Calculated properties

Compound & System & Functional & Remark & Sole stable charge state within the Si₀.₇₅Ge₀.₂₅ band gap [e] \\
\hline
a Si dangling bond (backed by two Si and one Ge) with added OH near the interface of HfO2/SiO2 on Si0.75Ge0.25(001) strained to Si & 0.5 Å into the Si0.75Ge0.25 from interface 1, the upper (001) face of Si0.75Ge0.25 against SiO2 & HSE06 hybrid DFT & one site in one model; shallow levels aren't counted; a lower structure may be missing & 0.00 \\